Q: What does PBEsol ΔSCF on r2SCAN+rVV10 geometries give for a C atom (in C4H12NSi; bonded to 3 H and C; one of 3 alike) of the adsorbed product of the step O-H* + SiH2(NHtBu)2 → O-SiH2(NHtBu)* + tBuNH2 on amorphous SiO2 bearing 4.1 OH groups per square nanometer (coverage 0.69 per nm²) (remark: not checked against measurements; one small patch, and a learned potential made the glass; the surface is metastable, as it has a lower form; the product may have lower forms)?
A: The core-level C 1s binding-energy shift (relative to C bonded to 3 H and C in gaseous SiH2(NHtBu)2) is -0.22 eV.

Q: What does RPBE ΔSCF on r2SCAN+rVV10 geometries give for a C atom (bonded to 3 H and Pt, and to Ru of the surface; one of 2 alike) of intact adsorbed Pt(MeCp)Me3 on pristine ruthenium (0001) substrate (coverage 0.99 per nm²) (remark: not checked against measurements; partly dissociated, with a bond stretched by over 18%; at best metastable, as a reacted form is lower)?
A: The core-level C 1s binding-energy shift (relative to C bonded to 3 H and Pt in gaseous Pt(MeCp)Me3, after adding the adsorbate-free surface's work function) is -0.61 eV.